DFT results

GaAsSe (space group R-3m, #166)
functional: G₀W₀@HSE06 with spin-orbit coupling
E_inv (G0W0, negative for inverted bands): 1.35 eV
energy margin of the class assignment at the G0W0 level: 1.35 eV

SnAuTe (space group P2₁3, #198)
functional: r2SCAN+rVV10
shear elastic modulus: 26 GPa
elastic modulus: 70 GPa

InNb2O6 (space group P42/mnm)
functional: DFT-r2SCAN
calculated energy band gap: 0.0 eV

Zn₂Si₁₅P₂S (space group P-4m2, #115)
functional: DFT-HSE06
minimum vertical separation between the two lowest conduction bands near the CBM (HSE06, up to 5 eV): 0.06 eV

Ga₃N₂O₂F₁₁ (space group C2/c, #15)
functional: r2SCAN+rVV10
shear elastic modulus: 28 GPa
elastic modulus: 67 GPa

WCs₂O₂Cl₄ (space group Imm2, #44)
functional: DFT-r2SCAN
bulk modulus B: 12 GPa

Fe8Co3Pt (space group I4/mmm), (101) surface
functional: DFT-r2SCAN
specific surface energy: 2.6 J m-2

CaSr₃Ba₆Ge₄N₁₂ (space group P1, #1)
functional: DFT-HSE06
calculated direct band gap: 2.59 eV
density: 5.39 g cm⁻³
energy above the convex hull of competing phases: 1 meV/atom

MgMnV(BO3)2 (space group Pnn2)
functional: DFT-r2SCAN
shear elastic modulus: 64.8 GPa
elastic modulus: 169 GPa

LiAlSi7As2 (space group P-3m1)
functional: DFT-r2SCAN
bulk modulus B: 65 GPa

TeO₂ (space group P2₁2₁2₁, #19)
functional: r2SCAN+D4
shear elastic modulus: 32 GPa
elastic modulus: 72 GPa
expt.: TeO2 (amorphous): Young's modulus = 50.7 GPa (298 K, ultrasonic); TeO2 (paratellurite, P41212): shear modulus = 19 GPa (298 K, isotropic average)

NbTi₄CN₄ (space group R3m, #160)
functional: DFT-PBEsol
net magnetic moment μ: 0.0 μB per atom